Computed values

According to r²SCAN+rVV10, the reaction HfCp(NMe2)3 → C11H22HfN3* + H* (by C-H scission; HfCp(NMe2)3 = (cyclopentadienyl)tris(dimethylamido)hafnium) at a full inhibitor layer of 1,3-dimethylimidazol-2-ylidene (bound by IMe → C5H7N2* + ½ H2; 3.4 per nm²) on bare W(110) (1.48 nm² cell) (remark: an unconfirmed saddle) has a reacting C···H separation at the transition state of 1.69 Å, a reacting H···W separation at the transition state of 1.86 Å and a reacting C···W separation at the transition state of 2.65 Å.
At the r²SCAN+rVV10 level, the reaction RuCp2 → C10H9Ru* + H* (by C-H scission; RuCp2 = bis(cyclopentadienyl)ruthenium) at a full inhibitor layer of 3-hexyne (bound by hexyne → C6H9* + ½ H2; 3.2 per nm²) on bare Ru(0001) (1.57 nm² cell) (remark: the inhibitors move aside, over an unknown barrier) shows a reacting C···H separation at the transition state of 1.43 Å, a reacting H···Ru separation at the transition state of 1.65 Å and a reacting C···Ru separation at the transition state of 2.29 Å.